Computed values

Calculations on 3R-CuInO2 (-1.5% [1-100] uniaxial strain) with DFT (PBEsol) yield an energy relative to the unstrained cell of 1.448 meV/atom and a uniaxial stress, positive in tension of -1.949 GPa.
Calculations on ordered In0.5Al0.5N [No. 115] (P = 2 GPa) with DFT (PBEsol) yield a hole mass (harmonic mean over directions) of 0.348 m_e.